First-principles data

Crystal	Space group	Functional	Birefringence δ	Refractive index
KMgAs	P63/mmc	r2SCAN, of the electrons alone, at long wavelengths	0.291	2.480
KZnSb	P63/mmc	r2SCAN, of the electrons alone, at long wavelengths	1.263	3.063